First-principles data

Calculations on BaMnAsP (Imm2) with r²SCAN yield a maximum atomic magnetic moment μ_max of 3.79 μ_B, a μ_0M of 0.00 T and an energy advantage of parallel spin alignment over the best alternative arrangement of -519 meV per magnetic atom.

With r²SCAN, we obtain for Fe12As5 (R32) a maximum atomic magnetic moment μ_max of 2.99 μ_B, a μ_0M of 1.51 T and a magnitude of the spin polarisation P at the Fermi energy of 40 %.

With r2SCAN+U, we obtain for Mn4Rb2O3F9 (R3) a maximum atomic magnetic moment μ_max of 3.29 μ_B, a μ_0M of 0.66 T and an energy advantage of parallel spin alignment over the best alternative arrangement of 2 meV per magnetic atom.

With r2SCAN+rVV10, we obtain for VNa3Cl6 (P21/c) a maximum atomic magnetic moment μ_max of 1.73 μ_B, a μ_0M of 0.00 T and an energy advantage of parallel spin alignment over the best alternative arrangement of -3 meV per magnetic atom.

With PBE0, we obtain for CsRb2F6 (C2/m) a maximum atomic magnetic moment μ_max of 0.48 μ_B, a μ_0M of 0.06 T and an energy advantage of parallel spin alignment over the best alternative arrangement of 0.0 meV per magnetic atom.

Calculations on Al4MnKRbO9 (Cm) with r2SCAN+U yield a maximum atomic magnetic moment μ_max of 2.62 μ_B, a μ_0M of 0.00 T and an energy advantage of parallel spin alignment over the best alternative arrangement of -2 meV per magnetic atom.

Calculations on CsNiBr3 (cesium nickel bromide) (P63/mmc) with r2SCAN+rVV10 yield a maximum atomic magnetic moment μ_max of 1.54 μ_B, a μ_0M of 0.00 T and an energy advantage of parallel spin alignment over the best alternative arrangement of -9 meV per magnetic atom.

With PBE, we obtain for Mg2Eu (P6/mmm) a maximum atomic magnetic moment μ_max of 6.95 μ_B, a μ_0M of 0.00 T, a magnitude of the spin polarisation P at the Fermi energy of 0.0 % and an energy advantage of parallel spin alignment over the best alternative arrangement of -1 meV per magnetic atom.

Calculations on LiNiN (P21/c) with r2SCAN+rVV10 (remark: the magnetic order is undecided) yield a maximum atomic magnetic moment μ_max of 0.22 μ_B, a μ_0M of 0.00 T and an energy advantage of parallel spin alignment over the best alternative arrangement of -3 meV per magnetic atom.

With r²SCAN, we obtain for Pd3Mg2Gd4 (Cmmm) a maximum atomic magnetic moment μ_max of 7.13 μ_B, a μ_0M of 0.00 T, a magnitude of the spin polarisation P at the Fermi energy of 7 % and an energy advantage of parallel spin alignment over the best alternative arrangement of -14 meV per magnetic atom.

Calculations on thortveitite-type manganese(II) pyrophosphate (C2/m) with r2SCAN+U yield a maximum atomic magnetic moment μ_max of 4.26 μ_B, a μ_0M of 0.00 T and an energy advantage of parallel spin alignment over the best alternative arrangement of -3 meV per magnetic atom.

Calculations on Ir3Cr2B4 (Cmmm) with r²SCAN yield a maximum atomic magnetic moment μ_max of 1.76 μ_B, a μ_0M of 0.00 T, a magnitude of the spin polarisation P at the Fermi energy of 0.0 % and an energy advantage of parallel spin alignment over the best alternative arrangement of -94 meV per magnetic atom.